First-principles data

With r2SCAN+rVV10, we obtain for SnRhS (space group #14) a bulk modulus of 131 GPa.
With r2SCAN meta-GGA, we obtain for Nb2AgSe4 (space group #156) a formation energy of -0.82 eV per atom.
With r2SCAN meta-GGA, we obtain for Hg3Zr5(301) surface (space group #140) a surface energy γ of 1.60 J/m².
With the study of a defect (r2SCAN+rVV10, against HSE06's band edges), we obtain for Li at an interstitial site in Bi2Sr2Se5 (space group #164) a formation energy of the defect with the Fermi level at mid-gap, under growth conditions that favour it of 0.01 eV and an energy to form the interstitial from its elemental reservoir at a mid-gap Fermi level of -1.81 eV.
With HSEsol, we obtain for Zn8ScSi7Sb16 (space group #82) a density of 5.16 g/cm3 and an energy relative to competing phases of 107 meV atom⁻¹.
With r2SCAN meta-GGA, we obtain for RbZnCl3 (space group P21) a magnetization M of 0.00 μB per atom.
Calculations on O at an interstitial site in Al4Mg8Ba (space group #139) with r2SCAN meta-GGA yield a binding energy of a single interstitial O atom of 5.06 eV, a relaxation volume of one O interstitial of -3.6 Å3 and a M_tot(host cell + one O atom) − M_tot(host cell) of 0.00 μ_B.
With HSE06 hybrid DFT, we obtain for SnCa3Te4 (space group #123) a theoretical E_g (direct) of 1.00 eV and a theoretical band-gap energy (incl. SOC) of 0.87 eV.
Calculations on GeAs4Te7(0001) surface (space group #164) with r2SCAN meta-GGA yield a surface energy γ of 0.05 J/m².
With r2SCAN+U, we obtain for W7HfSi16O48 (space group #5) a cell volume per atom of 12.4 A^3/atom.
Calculations on BiScO3 (space group C2/c) with HSE06 hybrid DFT yield a theoretical bandgap of 3.84 eV.
Calculations on Mo7RuSe16 (space group #1) (non-spin-polarized) with r2SCAN+rVV10 yield a formation energy of -0.66 eV per atom.
With r2SCAN meta-GGA, we obtain for Sc3Ge7 (space group #65) a density of 5.89 g/cm3, an energy relative to competing phases of 83 meV atom⁻¹, an atomisation energy per atom of 4.38 eV per atom and a density of states at the Fermi level of 0.32 per eV per atom.
Calculations on sillenite bismuth silicon oxide(110) surface with r2SCAN meta-GGA yield a surface energy γ of 0.56 J/m².
With r2SCAN+rVV10, we obtain for Lu3SeS2 (space group #164) a magnetization M of 0.00 μB per atom.
Calculations on interstitial Zn in ordered Cu2Hg0.6Zn0.4SnS4 (space group #5) with the study of a defect (r2SCAN, against HSE06's band edges) yield a formation energy of the defect with the Fermi level at mid-gap, under growth conditions that favour it of 2.09 eV and an energy to form the interstitial from its elemental reservoir at a mid-gap Fermi level of 0.61 eV.
With r2SCAN+rVV10, we obtain for ZnPt5As (space group #123) a density of 17.09 g/cm3, an energy relative to competing phases of 6 meV atom⁻¹, an atomisation energy per atom of 5.39 eV per atom and a density of states at the Fermi level of 0.45 per eV per atom.
With G0W0 with spin-orbit coupling, we obtain for Cd2SiS4 (space group #121) a theoretical bandgap of 3.66 eV.
Calculations on MnHf24Si15 (space group #44) with r2SCAN meta-GGA yield a density of 10.97 g/cm3, an energy relative to competing phases of 36 meV atom⁻¹, an atomisation energy per atom of 6.43 eV per atom and a density of states at the Fermi level of 0.61 per eV per atom.
With r2SCAN meta-GGA, we obtain for ZnPtTb2(111) surface (space group #11) a surface energy γ of 1.11 J/m².
Calculations on Hg3SbO4(BO3) (space group Pna21) with r2SCAN meta-GGA yield an ε_∞ (r2SCAN) of 4.72.
Calculations on Zn6AgRh5(101) surface (space group #71) with r2SCAN meta-GGA yield a surface energy γ of 1.88 J/m².
Calculations on BaCu2Zn3 (space group P6/mmm) with r2SCAN+rVV10 yield a bulk modulus of 70 GPa.
Calculations on spinel cadmium indium oxide with DD-r2SCANH with spin-orbit coupling yield an E_g^dir − E_g (DD-r2SCANH) of 0.08 eV.